Simulation summary

At the HSE level, ScNi2Al [P63/mmc] shows a density of states within about 0.2 eV of the Fermi level of 0.567 states/eV per atom.
According to PET-OMat-S (machine-learned potential), Mg2NbIn [P4/mmm] has a bulk modulus of 77 GPa.